Simulation summary

HSE06 with spin–orbit coupling run on In0.9375Al0.0625As/In0.5Ga0.5As0.6875Sb0.3125, coherently strained to (001)-oriented GaSb finished: conduction band lineup (In0.5Ga0.5As0.6875Sb0.3125 measured from In0.9375Al0.0625As) = 0.124 eV, valence band lineup (In0.9375Al0.0625As measured from In0.5Ga0.5As0.6875Sb0.3125) = -0.354 eV, calculated energy gap of In0.9375Al0.0625As = 0.359 eV, calculated energy gap of In0.5Ga0.5As0.6875Sb0.3125 = 0.129 eV